rhombohedral AlSb(BO3)2 (space group R-3)
functional: r²SCAN
enthalpy of formation: -2.39 eV per atom

Zr3Sn7O20 (space group Cmmm)
functional: r²SCAN
enthalpy of formation: -2.39 eV per atom

K3NaCr2O8 (space group C2/c)
functional: r²SCAN
enthalpy of formation: -2.14 eV per atom

orthorhombic WFeB (space group Pnma)
functional: r²SCAN
enthalpy of formation: -0.30 eV per atom

monoclinic Y2IrSn2 (space group C2/m)
functional: r²SCAN
enthalpy of formation: -0.89 eV per atom

orthorhombic SrCo2Ga3 (space group Cmcm)
functional: r²SCAN
enthalpy of formation: -0.33 eV per atom

rhombohedral Fe6Ga (space group R-3m)
functional: r²SCAN
enthalpy of formation: -0.07 eV per atom

trigonal Ba3CaIr2O9 (space group P-3m1)
functional: r²SCAN
enthalpy of formation: -2.21 eV per atom